DFT results

Q: What does HSE06 on r2SCAN geometries give for an In atom (bonded to 5 O; to 6 O without the defect; 3.33 Å from the defect) at an O vacancy holding two H (charge +2; as one H on metal and a hydroxyl; the missing O was bonded to 2 In and 2 Zn; nearest metals Zn at 1.7 Å, Zn at 1.9 Å, In at 2.9 Å, In at 3.4 Å and Ga at 3.5 Å) in amorphous InGaZnO$_{4}$ cooled from the melt at 270 K/ps (remark: such values missed their lab check, which had only other elements; a learned potential made the glass; includes a lasting rearrangement of the glass)?
A: The ¹¹⁵In NQCC (C_Q) is -326 MHz.